Computed values

According to r2SCAN, rhombohedral Cu4 Ga1 P10 [R3m] has an abs. cross section per particle volume (small sphere in water, 400–700 nm) of 5.8 μm²/μm³ and an abs. cross section per particle volume (small sphere in water, 700–1350 nm) of 2.6 μm²/μm³. At the r2SCAN level, tetragonal Fe2 Nb1 Ni1 [P4/mmm] shows an abs. cross section per particle volume (small sphere in water, 400–700 nm) of 7.7 μm²/μm³ and an abs. cross section per particle volume (small sphere in water, 700–1350 nm) of 3.1 μm²/μm³. According to r2SCAN, tetragonal Pd1 Ru2 Ti3 [P4/mmm] has an abs. cross section per particle volume (small sphere in water, 400–700 nm) of 8.6 μm²/μm³ and an abs. cross section per particle volume (small sphere in water, 700–1350 nm) of 5.3 μm²/μm³. According to r2SCAN, cubic Ag2 Cu1 Pd1 [F-43m] has an abs. cross section per particle volume (small sphere in water, 400–700 nm) of 25 μm²/μm³ and an abs. cross section per particle volume (small sphere in water, 700–1350 nm) of 5.0 μm²/μm³. According to r2SCAN, tetragonal Al5 Co2 Pd1 Ti2 [P4/mbm] has an abs. cross section per particle volume (small sphere in water, 400–700 nm) of 15 μm²/μm³ and an abs. cross section per particle volume (small sphere in water, 700–1350 nm) of 4.0 μm²/μm³. At the r2SCAN level, LaY2Ag4Sn4 [Immm] shows an abs. cross section per particle volume (small sphere in water, 400–700 nm) of 12 μm²/μm³ and an abs. cross section per particle volume (small sphere in water, 700–1350 nm) of 5.0 μm²/μm³. At the r2SCAN level, VNiRhPt [I-4m2] shows an abs. cross section per particle volume (small sphere in water, 400–700 nm) of 6.3 μm²/μm³ and an abs. cross section per particle volume (small sphere in water, 700–1350 nm) of 2.8 μm²/μm³. According to r2SCAN, tetragonal Ca1 Ru5 Zr4 [P4/mmm] has an abs. cross section per particle volume (small sphere in water, 400–700 nm) of 11 μm²/μm³ and an abs. cross section per particle volume (small sphere in water, 700–1350 nm) of 5.3 μm²/μm³. At the r2SCAN level, hexagonal Ca1 Pd1 Sn1 [P-62m] shows an abs. cross section per particle volume (small sphere in water, 400–700 nm) of 23 μm²/μm³ and an abs. cross section per particle volume (small sphere in water, 700–1350 nm) of 5.9 μm²/μm³. At the r2SCAN level, Ta3Nb2Mo2 [R-3m] shows an abs. cross section per particle volume (small sphere in water, 400–700 nm) of 12 μm²/μm³ and an abs. cross section per particle volume (small sphere in water, 700–1350 nm) of 4.5 μm²/μm³. According to r2SCAN, ScTiRh [P4/nmm] has an abs. cross section per particle volume (small sphere in water, 400–700 nm) of 16 μm²/μm³ and an abs. cross section per particle volume (small sphere in water, 700–1350 nm) of 4.6 μm²/μm³. At the r2SCAN level, orthorhombic Dy6 Ga1 Ni2 [Immm] shows an abs. cross section per particle volume (small sphere in water, 400–700 nm) of 18 μm²/μm³ and an abs. cross section per particle volume (small sphere in water, 700–1350 nm) of 5.0 μm²/μm³. At the r2SCAN+U+rVV10 level, tetragonal Br1 Ca2 Ni1 O3 [P4/nmm] shows an abs. cross section per particle volume (small sphere in water, 400–700 nm) of 6.9 μm²/μm³ and an abs. cross section per particle volume (small sphere in water, 700–1350 nm) of 12 μm²/μm³. According to r2SCAN, tetragonal Au1 La2 P3 Pt4 [P-4m2] has an abs. cross section per particle volume (small sphere in water, 400–700 nm) of 14 μm²/μm³ and an abs. cross section per particle volume (small sphere in water, 700–1350 nm) of 7.8 μm²/μm³. At the r2SCAN level, tetragonal In3 Mg1 Pd4 [I4/mmm] shows an abs. cross section per particle volume (small sphere in water, 400–700 nm) of 35 μm²/μm³ and an abs. cross section per particle volume (small sphere in water, 700–1350 nm) of 1.6 μm²/μm³. According to r2SCAN, tetragonal Cr1 Fe1 Ti1 V1 [P4mm] has an abs. cross section per particle volume (small sphere in water, 400–700 nm) of 9.4 μm²/μm³ and an abs. cross section per particle volume (small sphere in water, 700–1350 nm) of 4.5 μm²/μm³. According to r2SCAN, tetragonal Ca1 Rh1 Zr1 [P4/nmm] has an abs. cross section per particle volume (small sphere in water, 400–700 nm) of 18 μm²/μm³ and an abs. cross section per particle volume (small sphere in water, 700–1350 nm) of 5.3 μm²/μm³. According to r2SCAN, Ti2CN [R-3m] has an abs. cross section per particle volume (small sphere in water, 400–700 nm) of 13 μm²/μm³ and an abs. cross section per particle volume (small sphere in water, 700–1350 nm) of 14 μm²/μm³. At the r2SCAN level, orthorhombic Ge3 Sc2 Zn3 [Pmmm] shows an abs. cross section per particle volume (small sphere in water, 400–700 nm) of 12 μm²/μm³ and an abs. cross section per particle volume (small sphere in water, 700–1350 nm) of 4.1 μm²/μm³. At the r2SCAN level, Zr2NbIn [P4/mmm] shows an abs. cross section per particle volume (small sphere in water, 400–700 nm) of 14 μm²/μm³ and an abs. cross section per particle volume (small sphere in water, 700–1350 nm) of 4.5 μm²/μm³. At the r2SCAN level, cubic In1 Pt1 Ru1 Sc1 [F-43m] shows an abs. cross section per particle volume (small sphere in water, 400–700 nm) of 13 μm²/μm³ and an abs. cross section per particle volume (small sphere in water, 700–1350 nm) of 5.3 μm²/μm³. According to r2SCAN, tetragonal Ge1 Nb1 Ni1 [I4/mmm] has an abs. cross section per particle volume (small sphere in water, 400–700 nm) of 11 μm²/μm³ and an abs. cross section per particle volume (small sphere in water, 700–1350 nm) of 4.2 μm²/μm³. According to r2SCAN, tetragonal Ga2 Mn1 V1 [P4/mmm] has an abs. cross section per particle volume (small sphere in water, 400–700 nm) of 13 μm²/μm³ and an abs. cross section per particle volume (small sphere in water, 700–1350 nm) of 7.0 μm²/μm³. According to r2SCAN, CrNiAs [P-62m] has an abs. cross section per particle volume (small sphere in water, 400–700 nm) of 15 μm²/μm³ and an abs. cross section per particle volume (small sphere in water, 700–1350 nm) of 5.0 μm²/μm³. At the r2SCAN level, monoclinic Au2 La1 Rh1 [C2/c] shows an abs. cross section per particle volume (small sphere in water, 400–700 nm) of 14 μm²/μm³ and an abs. cross section per particle volume (small sphere in water, 700–1350 nm) of 6.0 μm²/μm³. According to r2SCAN, tetragonal Mn1 Nb2 W1 [P4/mmm] has an abs. cross section per particle volume (small sphere in water, 400–700 nm) of 11 μm²/μm³ and an abs. cross section per particle volume (small sphere in water, 700–1350 nm) of 3.3 μm²/μm³. According to r2SCAN, orthorhombic Ge1 Mg1 Yb1 [Pnma] has an abs. cross section per particle volume (small sphere in water, 400–700 nm) of 10 μm²/μm³ and an abs. cross section per particle volume (small sphere in water, 700–1350 nm) of 4.0 μm²/μm³. At the r2SCAN+rVV10 level, NaCl-type PrP shows an abs. cross section per particle volume (small sphere in water, 400–700 nm) of 12 μm²/μm³ and an abs. cross section per particle volume (small sphere in water, 700–1350 nm) of 6.0 μm²/μm³. According to r2SCAN, rhombohedral Ag2 Al7 Ca1 Sr2 [R-3m] has an abs. cross section per particle volume (small sphere in water, 400–700 nm) of 16 μm²/μm³ and an abs. cross section per particle volume (small sphere in water, 700–1350 nm) of 5.5 μm²/μm³. According to r2SCAN+rVV10, monoclinic As4 Sr3 Zn2 [C2/m] has an abs. cross section per particle volume (small sphere in water, 400–700 nm) of 4.9 μm²/μm³ and an abs. cross section per particle volume (small sphere in water, 700–1350 nm) of 1.1 μm²/μm³. According to r2SCAN, cubic Au4 Sr1 Te1 [F-43m] has an abs. cross section per particle volume (small sphere in water, 400–700 nm) of 11 μm²/μm³ and an abs. cross section per particle volume (small sphere in water, 700–1350 nm) of 2.6 μm²/μm³. At the r2SCAN level, orthorhombic Pd2 Pt3 Ti1 [Cmmm] shows an abs. cross section per particle volume (small sphere in water, 400–700 nm) of 8.6 μm²/μm³ and an abs. cross section per particle volume (small sphere in water, 700–1350 nm) of 3.6 μm²/μm³.